| compound | symmetry | method | birefringence | index of refraction (n) | observed |
|---|---|---|---|---|---|
| GaGeO3 | P-31m, #162 | r2SCAN, of the electrons alone, at long wavelengths | 0.079 | 1.931 | - |
| cubic magnesium peroxide | - | r2SCAN, of the electrons alone, at long wavelengths | 0.000 | 1.688 | - |
| SnO2 | P3121 | HSE06, of the electrons alone, at long wavelengths | 0.030 | 1.719 | SnO2 (P42/mnm): refractive index = 2 (at 589 nm); SnO2 (cassiterite, P42/mnm): size of the birefringence = 0.098 (at 589 nm) |
| CdGe2O5 | P-1, #2 | r2SCAN, of the electrons alone, at long wavelengths | 0.060 | 1.971 | - |